Simulation summary

DFT-LDA predicts that SiC (silicon carbide) (space group P$\bar{6}$m2) has a modulus of rigidity (Hill average) of 170.1 GPa, a Young's modulus (Voigt–Reuss–Hill average) of 400.6 GPa, a C$_{11}$ of 499.8 GPa, a C$_{12}$ of 88.98 GPa and a C$_{13}$ of 31.72 GPa. In the lab, SiC (phase not stated) shows a shear modulus of 168 GPa (298 K). In the lab, SiC (α, P63mc) shows a Young's modulus of 400 GPa (ceramic, sintered).
r2SCAN+rVV10+SOC predicts that CdCaPF (space group P4/nmm) has a modulus of rigidity (Hill average) of 30.06 GPa, a Young's modulus (Voigt–Reuss–Hill average) of 78.26 GPa, a C$_{11}$ of 139.9 GPa, a C$_{12}$ of 29.82 GPa and a C$_{13}$ of 43.07 GPa.